Within harmonic transition-state theory on rev-vdW-DF2, the surface reaction CH3CH2OH* → CH2CH2OH* + H* over Mo(110) in the presence of 2.3 adsorbed acac groups per nm² (1.75 nm² cell, acac: acetylacetonate) (remark: this method missed its lab check on clean surfaces' barriers; the layer has a lower arrangement that the search missed; any barrier to entering the layer is left out) is found to have a base-10 logarithm of the reaction probability per incident gas molecule at 300 °C, if not blocked by the layer of -3.6.
*HCOOH → *CHOH + *O on PF3*-precovered Ru(0001), 2.9 PF3* nm⁻² (1.02 nm² cell) was studied in harmonic transition-state theory on r²SCAN+rVV10//rev-vdW-DF2 (remark: the same calculation in rev-vdW-DF2 missed its lab check on clean surfaces' barriers; any barrier to entering the layer is left out), where its base-10 logarithm of the reaction probability per incident gas molecule at 300 °C, if not blocked by the layer equals -1.4.
the reaction Ir(C2H4)2(Cp)* → Ir(C2H4)(Cp)* + C2H4* on Ir(211) precovered with 1.6 (Cp) per nm² (1.82 nm² cell) was studied in harmonic transition-state theory on optB88-vdW//rev-vdW-DF2 (remark: the same calculation in rev-vdW-DF2 missed its lab check on clean surfaces' barriers; may be too fast, as any rise to the separated fragments isn't counted), where its base-10 logarithm of the reaction probability per incident gas molecule at 300 °C, if not blocked by the layer equals 0.0.
the decomposition of surface-bound Rh(CH2CHCH2)3 to surface-bound Rh(CH2CHCH2)2(CH2CHCH) and H on Rh(211) already carrying 11.2 H adatoms per nm² (1.78 nm² cell) was studied in harmonic transition-state theory on optB88-vdW//rev-vdW-DF2 (remark: the same calculation in rev-vdW-DF2 missed its lab check on clean surfaces' barriers; any barrier to entering the layer is left out; only an estimate, as no saddle converged; may be too fast, as any rise to the separated fragments isn't counted), where its base-10 logarithm of the reaction probability per incident gas molecule at 300 °C, if not blocked by the layer equals 0.0.